{"formula": "trigonal LaScO3", "sg": "P3m1, #156", "xc": "DFT-LDA", "formation energy from the elements [eV per atom]": -3.68}
{"formula": "TaCrMo2P4", "sg": "Pmm2", "xc": "DFT-LDA", "remark": "doubtful: it includes the strain energy of another functional's geometry", "formation energy from the elements [eV per atom]": -0.76}
{"formula": "Ba4Co2In2O9", "sg": "Fmmm", "xc": "r2SCAN meta-GGA", "highest spin moment of any atom [Bohr magnetons]": 2.450}
{"formula": "PtNi7Si8", "sg": "Cm", "case": "+3% uniaxial strain along [010]", "xc": "GFN1-xTB (tight binding)", "remark": "doubtful: it relaxed to a cell whose proportions differ from the given one's by over 8%", "elastic strain energy [meV per atom]": 1.806, "uniaxial stress σ (positive in tension) [GPa]": 1.074}